Computed values

- KLaI4 in P4/mmm, #123: GGA-PBEsol (remark: doubtful: two programs disagree under PBEsol) calculated lowest direct bandgap 2.008 eV
- Mg3Be2Se4Te in R3m: HSE calculated lowest direct bandgap 2.037 eV, direction-averaged hole mass mh (harmonic mean) 0.459 m_e
- Li2BaSiSTeSe2 in Cm, #8: GGA-PBEsol calculated lowest direct bandgap 1.474 eV
- zinc-blende CdSe in F-43m: HSE calculated lowest direct bandgap 1.185 eV [lab value: band gap 1.7 eV (sphalerite, 300 K, direct)]
- MgV2O6 in P-31m, #162: HSE calculated lowest direct bandgap 3.072 eV, direction-averaged hole mass mh (harmonic mean) 1.315 m_e
- delafossite YCuO2 in R-3m, #166, (0001) in-plane biaxial strain of +1%: B3LYP calculated lowest direct bandgap 4.544 eV
- CaSbO3 in R-3: r2SCAN+D3(BJ) calculated lowest direct bandgap 2.429 eV
- HfTiS2Se2 in P2/m, #10: HSEsol calculated lowest direct bandgap 0.778 eV
- Ge6S3Se2Te in Cm, #8, (001) in-plane biaxial strain of -1.2%: GGA-PBEsol (remark: doubtful: the gap is so narrow that the bands may be crossed or inverted) calculated lowest direct bandgap 0.094 eV
- alpha-CaF2, +1% [111] uniaxial strain, lateral dimensions fixed: DD-r2SCANH calculated lowest direct bandgap 12.90 eV [lab value: unstrained CaF2 (fluorite, Fm-3m): smallest direct gap 11.7 eV (single crystal, Γ15-Γ1 interband transition, above exciton peak, reflection spectra)]
- antifluorite Mg2Ge in Fm-3m, #225, +2% strain applied along the [001] axis: r²SCAN calculated lowest direct bandgap 1.560 eV [lab value: unstrained Mg2Ge (antifluorite, Fm-3m): smallest direct gap 1.64 eV (E0 transition at k = 0, tentative assignment, electroreflectance)]
- Nb2MoO8 in C2/m, #12: HSE calculated lowest direct bandgap 1.628 eV